The (210) surface plane of rock-salt BaTe (outermost layer BaTe, subsurface BaTe) was studied in r2SCAN+rVV10, where its specific surface energy equals 0.56 J/m².
The (10-1) surface plane of AlSr2GeP in P2_1/m, No. 11 (outermost layer Ge, subsurface Sr, from the bulk band edges) was studied in hybrid DFT (HSE06), where its IP equals 3.24 eV.